Calculated properties

Compound	System	Method	Remark	Core-level Mo 3d5/2 binding energy (from the Fermi level, calibrated to one measured line) [eV]	Core-level Mo 3d5/2 binding-energy shift (relative to the substrate's own line) [eV]
pristine Mo(110)	surface Mo atom (bonded to 10 Mo, and to Cl and Hf of the adsorbate; 0.1 Å above the adsorbate-free surface's top heavy atom; one of 3 alike) beside the adsorbed product of the step HfCl4 → HfCl3* + Cl*, coverage 0.89 per nm²	RPBE ΔSCF on r2SCAN+rVV10 geometries	its lab check passed, but had no case like this; the product may have lower forms	227.77	-0.13